crystal; space group; functional; result; observed
Sc6InGaN8; Immm; DFT-LDA; "density ρ 5.414 g/cm^3; mean nearest-neighbour distance 2.187 Å; unit-cell edge length a 6.205 Å; lattice parameter b 6.271 Å; c-axis lattice parameter 8.929 Å; average distance from In to its 6 nearest neighbors 2.260 Å"; -
MgCaSiCO6; R3; DFT (PBEsol); "density ρ 2.904 g/cm^3; mean nearest-neighbour distance 1.583 Å; unit-cell edge length a 5.006 Å; c-axis lattice parameter 15.84 Å; average distance from C to its 3 nearest neighbors 1.299 Å; average distance from Si to its 3 nearest neighbors 1.572 Å"; -
LiGaO2; P41212; DFT (PBE); "density ρ 3.886 g/cm^3; mean nearest-neighbour distance 1.883 Å; unit-cell edge length a 5.372 Å; c-axis lattice parameter 6.436 Å; average distance from Ga to its 4 nearest neighbors 1.873 Å"; LiGaO2 (orthorhombic, class 2mm, Pna21): density 4.19 g/cm³
ordered GeSe1.5S0.5; Cm; PBE+D3(BJ); "density ρ 4.164 g/cm^3; mean nearest-neighbour distance 2.323 Å; unit-cell edge length a 10.89 Å; lattice parameter b 6.067 Å; c-axis lattice parameter 5.983 Å; lattice parameter β (conventional cell) 123.3 deg"; -
SnPbSi4C2Ge4; Cm; r2SCAN meta-GGA; "density ρ 5.323 g/cm^3; mean nearest-neighbour distance 2.228 Å; unit-cell edge length a 16.75 Å; lattice parameter b 3.785 Å; c-axis lattice parameter 7.595 Å; lattice parameter β (conventional cell) 102.7 deg"; -
ordered GeTe0.5S0.5; P4/mmm; DFT (PBEsol); "density ρ 5.603 g/cm^3; mean nearest-neighbour distance 2.826 Å; average distance from S to its 6 nearest neighbors 2.827 Å; average distance from Te to its 6 nearest neighbors 2.827 Å"; -
TaWCN; Cm; DFT (PBEsol); "density ρ 15.42 g/cm^3; mean nearest-neighbour distance 2.185 Å; unit-cell edge length a 5.843 Å; lattice parameter b 5.694 Å; c-axis lattice parameter 5.839 Å; lattice parameter β (conventional cell) 119.9 deg"; -
ordered Na0.5Li1.5CO3; C2/m; DFT (PBEsol); "density ρ 2.191 g/cm^3; mean nearest-neighbour distance 1.554 Å; unit-cell edge length a 9.216 Å; lattice parameter b 4.875 Å; c-axis lattice parameter 5.577 Å; lattice parameter β (conventional cell) 97.63 deg"; -